Calculated properties

CdGa2Te4 [I-42m] was studied in r²SCAN, where its ε_∞ equals 9.02.
Within Boltzmann equation in PET-MAD, on a structure that the potential relaxed and DFT didn't, Rb4MgI3Br3 [R3c] (temperature: 300) is found to have a phonon ⟨Γ/ω⟩ at 300 K (MLIP, BTE) of 8.9 %.
CuGeBO₄ [I4̄, no. 82] was studied in r²SCAN, where its lowest hole effective mass in any crystal direction equals 10.54 m_0, its hole effective mass in the heaviest direction equals 11.01 m_0 and its minimum vertical separation between the two lowest conduction bands near the CBM equals 3.92 eV.
Within r²SCAN, Li3LaSb2 [P-3m1] is found to have a magnetic moment of 0.0 μ_B/atom.
InOBr [Pmmn, no. 59] was studied in r2SCAN+rVV10, where its crystallographic density D_x equals 5.49 g cm⁻³, its formation energy ΔE_cp relative to the most competing phases equals -2 meV atom⁻¹ and its cohesive energy (E_coh) equals 3.84 eV/atom.
Ca3B2N4 [Pm-3m] was studied in r²SCAN, where its ε_∞ equals 4.06, its minimum optical vibrational frequency equals -104 cm^-1 and its frequency of the highest optical mode at the Γ point (LO–TO splitting included) equals 1828 cm^-1.
intermetallic Li₂Pd₂Al [R3̄m, no. 166] was studied in r²SCAN, where its volume equals 14 Å3/atom.
TiCdGeO₅ [Cc, no. 9] was studied in r²SCAN, where its ΔH_f equals -2.3 eV/atom.
Within r²SCAN, the lanthanum platinum silicide LaPtSi₃ [I4mm, no. 107] is found to have a r2SCAN electron-phonon resistivity at 300 K in the lowest-resistivity direction of 17.42 μΩ·cm, a resistivity anisotropy ρ_max/ρ_min (r2SCAN) of 2.63, a phonon-limited resistivity at 77 K from the Ziman formula (r2SCAN) of 2.80 μΩ·cm, a temperature coefficient of resistivity (TCR) due to electron-phonon scattering at 300 K, calculated with r2SCAN of 0.386 % per K, an electron transport lifetime τ_tr at 300 K (Drude model, r2SCAN) of 10.8 fs and a ħω_p (r²SCAN) of 4.54 eV.
Within r²SCAN, CaCuH [R-3m] is found to have a ΔH_f of -0.3 eV/atom.
Na2CuAlP2 [Ibam] was studied in HSE06, where its computed band gap equals 2.0 eV.
Within HSE06, the scandium telluride Sc₂Te₃ [Immm, no. 71] is found to have a computed band gap of 0.6 eV.
Within HSE06, Mn₄Ca₂As₃P [C2/m, no. 12] is found to have a computed lowest direct bandgap of 0.87 eV.
Li2BeSe2 [P-4m2] was studied in r2SCAN, of the electrons alone, where its linear birefringence equals 0.064 and its n equals 2.325.
the cobalt gallium oxide CoGaO₃ [R3̄, no. 148] was studied in r2SCAN+U, where its computed band gap equals 2.8 eV.
Within r2SCAN+rVV10, PbBI₅ [P4/n, no. 85] is found to have a magnetic moment of 0.0 μ_B/atom.